DFT results

| Crystal | Symmetry | Case | measured | Method | Remark | Result |
|---|---|---|---|---|---|---|
| Cd3SSeTe | Cm | - | - | SevenNet-l3i5 (machine-learned potential) | - | frequency of the lowest Γ-point optical mode (negative values denote imaginary frequencies) 37.63 1/cm |
| Cd3SSe2 | Immm | (001) surface, 17.7 Å film | - | r2SCAN | - | average distance from each atom to its closest neighbor 2.735 Å; vertical distance between the film's topmost and bottommost nuclei 16.03 Å; shortest interatomic contact 2.591 Å |
| Cd2STe | P3m1 | neutral Cd vacancy (next to 3 S and 1 Te), 36-atom cell | - | LDA | - | mean outward displacement of first-shell atoms from the defect site -0.082 Å; largest atomic shift in the host crystal 0.372 Å |
| MnCoB2 | Pmn21 | (100) surface, 4.5 Å film | - | PBE | - | electron work function 4.98 eV |
| CsKPO3F | Pnma | - | - | PBEsol | - | E_f -2.47 eV/atom |
| Pb₄Se₄SnTe | #160 | - | - | PBEsol | - | E_f -0.49 eV/atom |
| vanadium monoselenide | - | thin film exposing the (112̄0) face, ~7 Å thick | - | PBEsol | not the ground state | average DOS within approximately ±0.4 eV of the Fermi level 1.081 states/eV per atom; spin polarisation near the Fermi level 42.04 %; largest atomic spin magnetic moment 1.845 μ_B |
| AlGa₂In₂P₅ | #8 | substitutional Ru impurity at the Ga site (site 1 of 2), 1 in every 6 substituted | - | PBEsol | - | total magnetization of the cell 1 μ_B; largest atomic spin magnetic moment 0.320 μ_B |
| YTaO4 | P21 | neutral Y interstitial, 24-atom cell | undoped YTaO4 (phase not stated): optical gap 5.1 eV (absorbance spectrum) | PBE0@PBE | - | calculated largest Eg near the Fermi energy 3.028 eV; calculated energy gap between occupied and unoccupied states 1.640 eV; total magnetization of the cell 1 μ_B; largest atomic spin magnetic moment 0.345 μ_B |
| Si₄TaW | #22 | - | - | PET-MAD-S 1.6 (machine-learned potential) | - | cell volume per atom 13.8 Å³/atom |
| BiYO3 | P3m1 | (11-20) surface, 3.8 Å film | - | PET-MAD-S 1.6 (machine-learned potential) | - | surface energy per unit area 0.64 J/m2 |
| L10 FeNi(110) slab | - | film 3.6 angstroms in thickness | - | PBEsol | - | magnetic moment per atom 1.83 μB/atom |
| stishovite (SiO2) | P42/mnm | (001) surface, 8.0 Å film | SiO2 (phase not stated): electron affinity 0.9 eV | PBE | - | electron affinity χ 4.19 eV |
| MgPb₂SeTe₂(110) slab | #107 | film 6.3 angstroms in thickness | - | r2SCAN | - | calculated bandgap energy 1.00 eV |
| TiNbCu2 | P4mm | - | - | PBEsol | - | E_f -0.02 eV/atom |
| InNaTe₂(101) slab | #140 | film 10.8 angstroms in thickness | - | PBEsol | - | average distance from each atom to its closest neighbor 2.891 Å; vertical distance between the film's topmost and bottommost nuclei 9.093 Å; shortest interatomic contact 2.641 Å |